Calculated properties

crystal	system	functional	remark	result
a-SiC:H with 42 at.% H (modeled as Si40C44H60)	reaction Si-CH3 + H2 → Si-H + CH4 of one molecule with one Si-CH3 bond, one representative site: d(Si–C) = 1.86 Å, attacked Si neighbors 4 C, leaving C neighbors 3 H + 1 Si, ∠Si–C–X = 107°, 113°, 114° from this bond	r2SCAN on r2SCAN+rVV10 geometries	barely checked against measurements; the glass is a bond-switching model; other bonds change too; probably about 0.2 eV too low, to judge by coupled cluster on molecules	saddle-point energy (isolated molecule + pristine glass taken as zero) 2.99 eV; E_act with respect to the molecule's most favorable state next to the bond 2.93 eV
gas-phase reaction ZnMe(NEtMe) → Zn(NEtMe) + Me	-	ωB97M-V//PBE0-D3(BJ)	this method missed its lab check	reaction enthalpy for bond cleavage at 298 K 322.5 kJ mol⁻¹; free energy change ΔG for the reaction at 298 K, 1 bar 277 kJ mol⁻¹; free energy change ΔG for the reaction at 500 K, 1 bar 245 kJ mol⁻¹; free energy change ΔG for the reaction at 700 K, 1 bar 212 kJ mol⁻¹